Computed values

- strontium magnesium zinc oxide SrMg2Zn2O5 (space group C2/m): rigid-ion Morse (force field) (remark: doubtful: the cell and its end members may not have kept one structure) alloy formation enthalpy from the C2/m parent compounds SrMg4O5 and SrZn4O5 -9.338 meV/atom
- strontium magnesium zinc oxide SrMg3ZnO5 (space group Cm): DFT-LDA (remark: doubtful: it includes the strain energy of another functional's geometry) alloy formation enthalpy from the C2/m parent compounds SrMg4O5 and SrZn4O5 -14.36 meV/atom